[r²SCAN+SOC] AgBiSF2 (Cmcm): hole mass (harmonic mean over directions) = 1.580 m_e
[rev-vdW-DF2] ordered In0.625Ga0.375Te0.25Se0.5S0.25 (Pm): hole mass (harmonic mean over directions) = 0.128 m_e, energy of mixing from Ga4TeSe2S and In4TeSe2S in the P2/m structure = 10.93 meV/atom
[rev-vdW-DF2] 2H-WTe2, 2D slab, layer number N = 1: hole mass (harmonic mean over directions) = 0.423 m_e
[rVV10] HfTeSe4 (P2/m), 2D slab, layer number N = 1: hole mass (harmonic mean over directions) = 0.272 m_e